At the transition-state theory on r2SCAN+rVV10 level, tetraisopropoxohafnium adsorbed on a full inhibitor layer of bis(dimethylamino)dimethylsilane (bound by SiMe2(NMe2)2 + H* → SiC4H12N* + C2H7N; 2.1 per nm²), less one molecule per cell, on amorphous SiO2 with 4.1 OH per nm² (1.45 nm² cell) (remark: not checked against measurements; crowded by its periodic images; one patch of a glass that a learned potential made; the reference layer relaxed to a lower form; the slab has a lower form; with estimated vibrations) shows a k_B T² d ln k_des/dT for molecular desorption at 250 °C of 1.02 eV, a log10(A_des / s⁻¹) for molecular desorption at 250 °C of 19.9, a log10(k_des/s⁻¹) for molecular desorption at 150 °C of 7.7, a log10(k_des/s⁻¹) for molecular desorption at 250 °C of 10.1 and a log10(k_des/s⁻¹) for molecular desorption at 350 °C of 11.6.